SiC (P63mc), biaxial ε_∥ = -0.8%, (0001) plane / Tersoff (force field) / strain energy E_s: 2.500 meV/atom / average in-plane normal stress (+ tensile, − compressive): -5.038 GPa
CuPt-ordered InSb0.5As0.5 / PBEsol / volume per atom: 31.4 A^3/atom
Au2O3I (R-3m) / PBEsol / a: 6.719 Å / c lattice constant: 15.60 Å / ρ_calc: 9.291 g/cm3 / mean nearest-neighbor separation: 2.201 Å
BaCuPbO4 (I4mm), biaxial ε_∥ = +0.75%, (100) plane / LDA / calculated energy band gap: 0.00 eV
Cs2GeF6 (Fm-3m) / HSE06@PBE / calculated smallest direct gap: 8.300 eV
AgSbSe2 (R-3m), at the lattice parameters of AgAsSe2 / r2SCAN / density of states within about 0.2 eV of the Fermi energy: 0.140 states/eV per atom
half-Heusler NbCoSb (F-43m), biaxial ε_∥ = +2.4%, (001) plane / r2SCAN / mean carrier speed at the Fermi energy: 2.123 10⁵ m/s / strain energy E_s: 18.08 meV/atom / average in-plane normal stress (+ tensile, − compressive): 6.711 GPa
ordered InTe0.5Se0.25S0.25 (P3m1) / HSE06@PBE / calculated smallest direct gap: 0.742 eV
PbCdSe2 (R-3m) / PBEsol (remark: doubtful: the gap is so narrow that the bands may be inverted) / CBM effective mass: 0.19 m_e
Cd6Se5Te (P3m1) / PBEsol / K_0: 49 GPa
CuInSnO4 (Pmc21), under 10 GPa / r2SCAN / volume per atom: 11.2 A^3/atom
SrHfBi2Sb4 (P4/mmm), +3% (001) biaxial strain, out-of-plane dimension fixed / PBE / calculated energy band gap: 0.00 eV
BaMoO3 (Pm-3m), under 20 GPa / WC / volume per atom: 12.0 A^3/atom
Ta2Nb4C3 (C2/m), C2/m chemical order, 44% hetero-pairs / r2SCAN / density of states within about 0.2 eV of the Fermi energy: 0.265 states/eV per atom
Zn3S2Te (P3m1), biaxial ε_∥ = -1%, (0001) plane / HSEsol / calculated energy band gap: 1.21 eV
FePt2Au (P4/mmm) / MACE-MPA-0 (machine-learned potential) (remark: not the ground state; without LO-TO splitting) / ω_max(Γ): 170 cm⁻¹